Zn3STeSe (No. 9); r2SCAN+D4; hole mass (harmonic mean over directions): 0.336 m_e
ZnHgMgS3 (No. 25); DFT (r2SCAN); hole mass (harmonic mean over directions): 0.520 m_e
Li2ZnGeS2Se2 (C2); MS-PBEl (remark: doubtful); hole mass (harmonic mean over directions): 0.694 m_e
In2SnTeO8 (Cmmm); DFT (r2SCAN); hole mass (harmonic mean over directions): 1.565 m_e